DFT results

HfSnS<sub>2</sub>Se<sub>2</sub> (Cm, #8)
functional: optB88-vdW
remark: doubtful: it includes the strain energy of another functional's geometry
formation energy: -0.95 eV per atom

ZrNiCuSi<sub>2</sub> (I-4m2, #119)
functional: DFT (PBEsol)
formation energy: -0.75 eV per atom

SnPAs<sub>2</sub> (R3m, #160)
functional: hybrid DFT (HSE06)
remark: doubtful: it includes the strain energy of another functional's geometry
formation energy: 0.23 eV per atom

ordered Cd<sub>0.25</sub>Mg<sub>0.5</sub>Zn<sub>0.25</sub>S (P3m1, #156), ordering with P3m1 symmetry, 10% of pairs unlike
functional: DFT (PBEsol)
formation energy: -1.06 eV per atom